DFT results

With r²SCAN on HSE06 geometries, we obtain for substitutional fluorine on the oxygen site neighboring substitutional titanium on the hafnium site in o-HfO2 (Pca2_1) (charge +2, spin 1/2, on the O site with 3 Hf at a mean 2.10 Å, about C1 symmetry, nucleus: Ti with 6 O at 1.88 to 2.10 Å and 1 F at 2.47 Å, part of the defect, 2.1 Å from the atom with the most spin) (remark: the electron may be partly the host's own) a N↑ − N↓ in the atom's Voronoi cell of -0.034 electrons.